First-principles data

We ran LDA on a neutral Mo vacancy (site 2 of 2) in W2Mo2S5Se3 (P3m1) (36-atom cell) and found that its maximum local spin moment is 0.021 μB.
When a neutral missing oxygen atom (v_O) (site 1 of 3) in orthorhombic CrO₃ (Ama2) (calculated in a cell of 32 atoms) is calculated with r²SCAN+rVV10 (remark: doubtful), the maximum local spin moment is 0.858 μB.
When CoNiBr4 (C2/m) is calculated with AM05, the maximum local spin moment is 2.407 μB.
When Mn3O4 (I41/amd) is calculated with PBE (remark: not the ground state), the maximum local spin moment is 3.873 μB. In experiments on Mn3O4 (I41/amd), the ordered moment is 4.34 μB (hausmannite, for Mn, 4.7 K, tetrahedral A site).
When a two-dimensional crystal of VTiO₄ is calculated with RPBE, the maximum local spin moment is 0.971 μB.
When CaMnO3 (Pnma) is calculated with LDA (remark: not the ground state), the maximum local spin moment is 2.877 μB. In the lab, it shows an ordered moment of 2.7 μB (perovskite, for Mn, 97% of Mn as Mn4+).
We ran LAK on CrZrO3 (Pnma) (remark: not the ground state) and found that its maximum local spin moment is 3.669 μB.
When the (010) surface of monoclinic MnMgS₂ (Cm) (d_slab = 7.3 Å) is calculated with HSE06 (remark: not the ground state), the maximum local spin moment is 4.473 μB.
We ran LDA+U on a two-dimensional crystal of rhombohedral NiClI (R3m) (1-layer slab) and found that its maximum local spin moment is 1.486 μB.
When tetragonal Mn₂Rb₃Cl₇ (I4/mmm) is calculated with PBE, the maximum local spin moment is 4.365 μB. In the lab, it shows an ordered moment of 4.3 μB (Sr3Ti2O7 type, for Mn, along c, precipitated from solution, neutron diffraction).
We ran PBEsol+U on monoclinic H₄MnO₂Cl₂ (C2/m) (remark: not the ground state) and found that its maximum local spin moment is 4.665 μB.
When thortveitite-type Mn2P2O7 (C2/m) is calculated with PBE, the maximum local spin moment is 4.169 μB.